EuZn2As2 (P-3m1); DFT (PBEsol); plasma energy (carriers by spin, majority) 1.6 eV; states at Fermi level (carriers by spin, majority) 0.16 per eV per atom; electron phonon coupling lambda (carriers by spin, majority) 0.11; transport electron phonon coupling (carriers by spin, majority) 0.14; plasma energy (carriers by spin, minority) 0.70 eV; states at Fermi level (carriers by spin, minority) 0.012 per eV per atom
GaIn₃Sb₄ (P4̄3m), at 300 K; r2SCAN+rVV10; frequency below which heat is carried (50%) 32 cm-1; frequency below which heat is carried (90%) 70 cm-1